We ran SevenNet-0 (machine-learned potential) on Ga₂IrLa₅ (space group Pbam, orthorhombic) and found that its shear modulus (VRH average) is 7.51 GPa, its E_Hill is 21.11 GPa, its VRH Poisson's ratio is 0.405, its isotropic aggregate VP is 2.573 km/s, its S-wave velocity of the polycrystalline material is 1.026 km/s and its θD^el is 111.6 K.

We ran r2SCAN meta-GGA on Ir₃Zn₇ (010) (space group C2/m, monoclinic) (7.7 Å film) and found that its mean density of states in a window of roughly ±0.2 eV centred on EF is 0.351 states/eV per atom.

When S substituting for O (site 2 of 3) in NO3Br (space group P212121) (8.33% S) is calculated with sX-LDA, the theoretical largest energy gap near the Fermi level is 3.271 eV and the theoretical occupied-unoccupied gap is 3.271 eV.

We ran r2SCAN meta-GGA on Pt substituting for Pd (site 2 of 3) in Zr3Pd4 (space group R-3) (1 in 16) and found that its a is 12.56 Å, its lattice constant c is 5.552 Å, its mean dopant–neighbour distance over the 8 closest atoms is 2.871 Å and its per-atom volume change ΔV/V0 is 0.011 %.

When Ru₂Ta (001) (space group I4₁/amd, tetragonal) (18.0 Å film) is calculated with r2SCAN meta-GGA, the workfunction is 4.9 eV.

We ran r2SCAN meta-GGA on Zr-site vanadium in O₄TaZr (space group P1̄, triclinic) (1 in 6) and found that its mean density of states in a window of roughly ±0.4 eV centred on EF is 0.350 states/eV per atom, its spin polarization near the Fermi level is -23.68 % and its highest spin moment of any atom is 2.243 Bohr magnetons.

We ran rVV10 on a neutral Zn interstitial in ZnSiN2 (space group R3m) (28-atom cell, from the pure elements) and found that its formation energy E_f is 4.7 eV.

When the (010) surface of ZrTa2C3 (space group C2/c) (9.6 Å film) is calculated with r2SCAN meta-GGA, the surface energy per unit area is 3.3 J/m².